formula  space group  case  measured  theory  remark  formation energy [eV per atom]
CoNiB$_{2}$  P4/mmm, #123  -  -  DFT (PBE)  doubtful: it includes the strain energy of another functional's geometry  0.00
ordered InP$_{0.5}$As$_{0.5}$  Pm, #6  -  -  DFT (PBE)  -  -0.25
MgZnGeO$_{4}$  I2$_{1}$2$_{1}$2$_{1}$, #24  -  -  revPBE+D3(BJ)  doubtful: it includes the strain energy of another functional's geometry  -1.86
Gd$_{3}$Au$_{4}$Zn$_{7}$  Immm, #71  -  -  PBE+U  -  -0.50
TiNbO4  Cmmm  -  -  DFT (r2SCAN)  -  -3.09
ordered Sn$_{0.5}$Ge$_{0.5}$Sb$_{2}$Te$_{4}$  -  freestanding sheet  -  DFT (r2SCAN)  doubtful: it includes the strain energy of another functional's geometry  -0.12
spinel disodium tungstate  -  -  formation enthalpy = -1544.7 kJ/mol (single crystal, 298.15 K, solution calorimetry)  DFT (PBE)  -  -2.16
In4Ga2N3As3  Cm  -  -  revTPSS  doubtful: it includes the strain energy of another functional's geometry  0.05